DFT results

gas-phase reaction [BMe2(OH)]2 → 2 BMe2(OH)
functional: CCSD(T)//PBE0-D3(BJ)
remark: not checked against measurements; the dimer is a loose pair
dissociation enthalpy at 298 K: 20.4 kJ/mol

gas-phase reaction V(OiPr)4 → V(OH)(OiPr)3 + propene
functional: ωB97M-V//PBE0-D3(BJ)
remark: not checked against measurements
reaction enthalpy at 298 K: 72.5 kJ/mol
Gibbs energy of reaction at 298 K and 1 bar: 17 kJ/mol
Gibbs energy of reaction at 500 K and 1 bar: -24 kJ/mol
Gibbs energy of reaction at 700 K and 1 bar: -64 kJ/mol

amorphous InGaZnO₄ generated with a cooling rate of 270 K/ps, Ga atom (bonded to 5 O at 1.86 to 2.03 Å), no defects, quench #4
functional: HSE06 on r2SCAN geometries
remark: such values missed their lab check; a learned potential made the glass; the sign means little, as η is near 1
quadrupole coupling C_Q of ⁷¹Ga: 5.9 MHz

electron-impact cracking of CoO(OH)₂ gas to Co(OH)₂⁺ + O + 2e⁻
functional: PBE0-D3(BJ)//ωB97X-D3(BJ)
remark: not checked against measurements
thermochemical threshold energy at 0 K: 11.46 eV

TiSi [Pnma], 0.2 at.% excess Ti
functional: r2SCAN + dilute-defect thermodynamics
remark: this method missed its lab check on diffusion in compounds; uses lower magnetic states in which it wasn't relaxed
effective activation energy at 300 °C of diffusion by the Ti antisite-vacancy pair, formation plus migration (along b): 1.51 eV

cubic CdPd₃O₄ [Pm-3n, #223], structure optimized with r2SCAN
functional: r2SCAN + Boltzmann transport with a constant mean free path
remark: not checked against measurements; it has a gap, or nearly one, in some functional, so may be no metal
transverse orbital magnetoresistance Δρ/ρ (averaged over three axes, with field times mean free path at 100 T nm): 4.1 %
transverse orbital magnetoresistance Δρ/ρ (averaged over three axes, with field times mean free path at 1000 T nm): 140 %
longitudinal orbital magnetoresistance Δρ/ρ (averaged over three axes, with field times mean free path at 100 T nm): 1.4 %
longitudinal orbital magnetoresistance Δρ/ρ (averaged over three axes, with field times mean free path at 1000 T nm): 20 %

Nb(110) with 0.8×10¹⁴ cm⁻² F adsorbed on the terrace, etch step *NbF3 + *F → NbF4(g) (the Nb is an adatom, and takes F from the terrace), 1.23 nm² surface cell
functional: RPBE//r2SCAN+rVV10
remark: not checked against measurements; the open-shell product is less sure
reaction energy (to the separated products): 1.95 eV
desorption energy of the gaseous product: 1.52 eV
desorption energy of the gaseous product (from its lowest adsorbed form found): 2.12 eV

tetragonal MoSi₂ [I4/mmm, #139], freestanding 1.95-nm-thick (001)-oriented thin film, 15-atomic-layer slab, both surfaces Si-terminated, unrelaxed spacing of 1.29 Å to the subsurface Mo layer, T = 300 K, transport along [110]
functional: RPBE on rescaled r2SCAN geometries
remark: not checked against measurements
ballistic conductance per width (Fermi level shifted by -0.2 eV): 6.33 G₀/nm
ballistic conductance per width (Fermi level shifted by -0.1 eV): 4.72 G₀/nm
ballistic conductance per width (Fermi level shifted by +0.1 eV): 5.95 G₀/nm
ballistic conductance per width (Fermi level shifted by +0.2 eV): 7.94 G₀/nm

gaseous ZrMe(OMe)⁺, doublet, cation of: methoxo(methyl)zirconium
functional: ωB97X-D3(BJ)
Zr-C distance (center to ligand): 2.149 Å
Zr-O distance: 1.827 Å
C-Zr-O angle: 103 degrees

amorphous InGaZnO_x (In/Ga/Zn molar ratio 1/1/4), O atom (bonded to 4 Zn; 2.96 Å from the defect) at interstitial H (charge +1; as a hydroxyl; nearest metals Zn at 2.5 Å, Zn at 2.5 Å, Zn at 2.6 Å, Zn at 2.7 Å and Ga at 3.2 Å)
functional: LAK on r2SCAN geometries
remark: such values missed their lab check; a learned potential made the glass; the sign means little, as η is near 1
quadrupole coupling C_Q of ¹⁷O: -3.05 MHz

H_i near the interfaces of HfO₂ with a SiO₂ interlayer on Si(110), 1.7 Å into the amorphous HfO2 from interface 3, the second interface of SiO2 with HfO2, bonded to 1 O at charge +1, bonded to 2 Hf at charge -1
functional: hybrid DFT (HSE06)
remark: one site in one model; one charge is only metastable; this method missed its lab check
transition level above valence band of Si (0/-1): -0.66 eV
transition level below conduction band of Si (0/-1): 1.79 eV
transition level above valence band of amorphous HfO2 (0/-1): 1.98 eV
transition level below conduction band of amorphous HfO2 (0/-1): 3.58 eV
transition level above valence band of amorphous SiO2 (0/-1): 2.58 eV
transition level below conduction band of amorphous SiO2 (0/-1): 4.89 eV

monoclinic HfO₂ [P2₁/c, #14], Va(O)-Va(O), charge -3, spin 1/2, on the O site with 4 Hf at a mean 2.20 Å and the O site with 4 Hf at a mean 2.20 Å, about Ci symmetry, nucleus: O with 3 Hf at 1.99 to 2.38 Å, 4.67 Å from the atom with the most spin, mean of 2 alike
functional: hybrid DFT (HSE06)
principal ¹⁷O hyperfine value (smallest in size): -3.93 MHz
principal ¹⁷O hyperfine value (middle in size): -3.94 MHz
principal ¹⁷O hyperfine value (largest in size): -5.29 MHz
core-polarization part of the isotropic ¹⁷O hyperfine coupling: 0.18 MHz

amorphous RuO₂ film on Ru(0001) bearing 3.8 OH/nm² (model of the native oxide on Ru), tricarbonyl(trimethylenemethane)ruthenium adsorbed on a full inhibitor layer of butanethiol (bound by BuSH + OH* → C4H9S* + H2O; 3.8 per nm²), less one molecule per cell,, 1.57 nm² supercell
functional: r2SCAN+rVV10
remark: one patch of a glass that a learned potential made; the reference layer relaxed to a lower form
shortest distance from the molecule's H to an inhibitor's S: 2.74 Å
height of the precursor's Ru above the undisturbed layer's top heavy atom: 1.8 Å
net Bader charge of the adsorbed molecule: -0.02 e

Ta₃N₅ (amorphous), reaction Ta-N + H2O → Ta-OH + H-N of one molecule with one Ta-N bond, for cleavage of one 1.93 Å bond chosen for its low transition- and final-state energies, with attack on Ta bound to 6 N and the leaving N bridging 2 Ta at 145°
functional: rev-vdW-DF2 on r2SCAN+rVV10 geometries
remark: barely checked against measurements; a learned potential made the glass; other bonds change too; probably about 0.2 eV too low, to judge by coupled cluster on molecules; the search is unsure in glasses with a metal; the attacked bond doesn't fully break
transition-state energy (relative to the free gas and the empty glass): -0.23 eV

aqueous conversion of [Ca(C4H4O6)(H2O)5] (dodecahedral, singlet, ligand bound by 2 alcohol OH and 1 carboxyl O, protonated at coordinated alcohol O ×2) to [Ca(C4H4O6)(H2O)6] (square antiprismatic, singlet, ligand bound by 1 alcohol OH and 1 carboxyl O, protonated at alcohol O and coordinated alcohol O), balanced by liquid water; ligand, in any protonation state: L-tartrate
functional: ωB97M-V/SMD//B3LYP-D4 with 12 explicit outer waters and a learned potential's vibrations
remark: not checked against measurements; unsure by about 10 kJ/mol
standard Gibbs energy change at 25 °C: 20.0 kJ/mol

the first transition state in the aqueous oxidation of the Si-Ge bond of SiH(SiH3)2-GeH3 (a cluster model of SiGe) by H2O2, 3 further explicit waters, etchant at 1 mol/L, multistep oxidation; at this point: Si-O forms and 2 H transfers
functional: ωB97M-V/SMD//B3LYP-D4
Si-Ge Wiberg bond order (bond to the leaving group): 0.73
intrinsic atomic orbital charge on the central Si: 0.33 e
intrinsic atomic orbital charge on the leaving Ge: 0.00 e
Si-O Wiberg bond order (forming bond): 0.32

a shorted capacitor of polar (Pca21) Hf0.5Zr0.5O2 (001) between W(110) electrodes, 8 cation planes thick, ordered alloy, bcc W strained to fit the film, abrupt single-domain model, polarization counted from cubic fluorite, with 1/2 O removed and 1/2 F added for each outermost cation at its top interface, polarized away from the top interface, at the interface that the polarization points away from
functional: r2SCAN+rVV10
remark: not checked against measurements
areal density of contacts from the film's O to the electrode's W: 7.6 per nm²
shortest length of contacts from the film's O to the electrode's W: 2.13 Å
mean length of contacts from the film's O to the electrode's W: 2.17 Å
areal density of contacts from the film's F to the electrode's W: 5.0 per nm²
shortest length of contacts from the film's F to the electrode's W: 2.17 Å
mean length of contacts from the film's F to the electrode's W: 2.19 Å

HfZrO4 [Pc], C on O's site next to Mg on Hf's site, polar orthorhombic phase, Hf and Zr in alternate (001) planes, charge +2, at a 3-fold site of O, C1 symmetry, atom: the defect's C, with 2 O, 1 Mg and 1 Hf as neighbours
functional: DFT (r2SCAN)
on-site force constant (stiffest axis, with all other atoms held): 51.8 eV/Å²
on-site force constant (middle axis, with all other atoms held): 42.7 eV/Å²
on-site force constant (softest axis, with all other atoms held): 12.1 eV/Å²

Mo native oxide, modeled as a-MoO₃ with 4.1 OH/nm², reaction [C4H9O3P]H* + HfCl4 → [C4H9O3P]HfCl3* + HCl at a full inhibitor layer of butylphosphonic acid (bound by BuPO3H2 + OH* → PC4H10O3* + H2O; 3.4 per nm²), supercell area 1.46 nm², p_gas = 10 Pa
functional: transition-state theory on r2SCAN+rVV10
remark: not checked against measurements; a chelated product may be lower; from a constrained structure, not a true saddle; one patch of a glass that a learned potential made; with estimated vibrations
log10 of the reverse rate constant in s⁻¹ (250 °C): 10.4

gadolinium-doped Hf₀.₅Zr₀.₅O₂ in the polar Pca2_1 phase, Gd on 18.8% of cation sites with compensating V_O on 4.69% of O sites, zero external stress, one Hf₁₃Zr₁₃Gd₆O₆₁ SQS supercell, one domain, index 1 for the long axis and 3 for the polar axis, pointing along P relative to fluorite
functional: hybrid DFT (HSE06)
remark: not checked against measurements; the polar phase is strongly distorted; a more distorted form of the stress-free polar phase is lower
piezoelectric constant d33: -0.7 pm/V
piezoelectric constant d31: 0.5 pm/V
piezoelectric constant d32: -1.1 pm/V
piezoelectric constant d15: -0.2 pm/V
piezoelectric constant d24: 9.2 pm/V
piezoelectric constant d33,f of a clamped film (along c): -0.95 pm/V

gaseous TaCl5(NH3), name: amminepentachlorotantalum
functional: ωB97X-D3(BJ)
zero-point energy: 1.257 eV

amorphous ternary oxide containing indium and gallium in a mole ratio of 3 to 1, In atom (bonded to 6 O; 3.98 Å from the defect) at an O vacancy holding one H (charge +1; as H on metal; the missing O was bonded to 2 In and 2 Ga; nearest metals Ga at 2.0 Å, In at 2.1 Å, Ga at 2.3 Å, In at 2.7 Å and Ga at 3.3 Å)
functional: DFT (r2SCAN)
remark: not checked against measurements; a learned potential made the glass; without the cell's charged background, about 0.2 eV higher per unit of positive charge; with the core hole its sign may differ
initial-state In 1s binding-energy shift (relative to its element's mean in the defect-free film): -0.29 eV
initial-state In 1s binding-energy shift (relative to the same atom without the defect): 0.01 eV

single tungsten adatom on the clean (100) surface of silicon with a p(2×2) buckled-dimer reconstruction, before reaction with the surface
functional: DFT (PBEsol)
remark: the same calculation in r2SCAN+rVV10 missed its lab check; may include a change of the surface itself
binding energy against the free atom (positive if bound): 6.56 eV

diffusion of the O self-interstitial along the (110) twin boundary in monoclinic ZrO2, charge -2
functional: DD-PBE0
remark: not checked against measurements; no finite-size charge correction; the two grains differ in potential
migration barrier (along [001]): 0.43 eV
migration barrier (in the plane, perpendicular to [001]): 0.95 eV
migration barrier in the easiest direction minus the bulk's: 0.22 eV

hydroxylated anatase TiO₂(001) slab with 4.7 terminally bound OH per nm² of surface, Hf atom (in C11H24HfN3; bonded to 3 N and 5 C, and to O of the surface) of reacted HfCp(NMe2)3 (turned into C11H24HfN3 (with H from the slab, on O)), surface concentration Γ = 0.78 nm⁻²
functional: r2SCAN ΔSCF on r2SCAN+rVV10 geometries
remark: not checked against measurements; the real surface's full reconstruction is left out; other products may be lower; less sure for a transition metal in a compound
core-level Hf 4f7/2 binding-energy shift (relative to Hf bonded to 3 N and 5 C in gaseous HfCp(NMe2)3): 0.44 eV
initial-state part of the Hf 4f7/2 shift (relative to Hf bonded to 3 N and 5 C in gaseous HfCp(NMe2)3): 1.34 eV
final-state (screening) part of the Hf 4f7/2 shift (relative to Hf bonded to 3 N and 5 C in gaseous HfCp(NMe2)3): -0.90 eV

gaseous GeMe3(SMe), name: (methanethiolato)trimethylgermane
functional: binary-encounter-Bethe (BEB) theory on Hartree-Fock orbitals with an ωB97M-V threshold
remark: not checked against measurements
electron-impact ionization rate coefficient (Maxwellian electrons, kT = 2 eV): 6.6e-16 m³/s
electron-impact ionization rate coefficient (Maxwellian electrons, kT = 3 eV): 4.6e-15 m³/s
electron-impact ionization rate coefficient (Maxwellian electrons, kT = 5 eV): 2.8e-14 m³/s
electron-impact ionization rate coefficient (Maxwellian electrons, kT = 10 eV): 1.4e-13 m³/s

TiN(001)/a-SiO₂/TiN(001) stack with 1.7 excess O nm⁻² and an interstitial H, in the electrode, 3.2 Å from interface 1, 8.6×10¹³ cm⁻²
functional: DFT (PBEsol)
remark: one site in one model
Bader charge of the H atom: -0.34 e

α-phase AlF₃(11-20), ligand transfer F* + Sn(acac)2 → acac* + SnF(acac), which hands acac to a top Al atom (originally bonded to 5 F), 1.39 nm² surface cell
functional: r2SCAN+rVV10
remark: the saddle may be that of another motion
zero-point correction to the activation barrier (from the adsorbed state): -0.02 eV
zero-point correction to the transition-state energy (relative to the separated reactants): 0.00 eV

Si(001)-(2×1):H surface with SB steps of the rebonded type, bare only at the reaction site, reaction SiH2Cl2(g) → SiH2Cl* + Cl* (dissociative adsorption) at two neighbouring rebonded atoms at a step's foot (bare Ge and bare Ge), 4.73 nm² surface cell
functional: r2SCAN+rVV10
Si-Ge distance at the transition state (a bond that the reaction forms): 2.60 Å
Cl-Ge distance at the transition state (a bond that the reaction forms): 2.46 Å
Si-Cl distance at the transition state (a bond that the reaction breaks): 2.28 Å
lower bound on the transition state's imaginary frequency: 88 cm-1

amorphous ternary oxide containing indium and zinc in a mole ratio of 1 to 3, O vacancy holding one H (charge -1; with two electrons trapped on metals)
functional: DFT (r2SCAN)
remark: not checked against measurements; a learned potential made the glass; without the cell's charged background, about 0.2 eV higher per unit of positive charge; with the core hole its sign may differ; most sites may ionize in a larger cell; some sites include a lasting rearrangement of the glass; most sites are probably less stable than at charge +1
initial-state O 1s binding-energy shift (averaged over the O within 4 Å of the defect, relative to the same atoms without it, mean over 9 sites): -0.05 eV
initial-state O 1s binding-energy shift (averaged over the O within 4 Å of the defect, relative to the same atoms without it, lowest of 9 sites): -0.16 eV
initial-state O 1s binding-energy shift (averaged over the O within 4 Å of the defect, relative to the same atoms without it, highest of 9 sites): 0.09 eV

α-Al2O3 [R-3c], C on Al's site next to N on O's site, charge 0, C1 symmetry, local vibrational mode: the highest of 3, shared by the defect's C and N
functional: DFT (r2SCAN)
share of the mode's kinetic energy (on the defect's C): 0.63
share of the mode's kinetic energy (on the defect's N): 0.34
angle of the motion from the c axis (for the defect's C): 89 degrees

bare cubic TaN(100), distorted, O atom (bonded to H and O; donating an H bond to N) of intact adsorbed H2O2, coverage 0.65 per nm²
functional: r2SCAN+rVV10
remark: the thin slab distorts; the surface is metastable, as it has a lower form; at best metastable, as a reacted form is lower
bond length O-H: 1.01 Å
bond length O-O: 1.46 Å
hydrogen-bond length from H to its acceptor (donated to N): 1.76 Å
height above the adsorbate-free surface's top heavy atom: 2.5 Å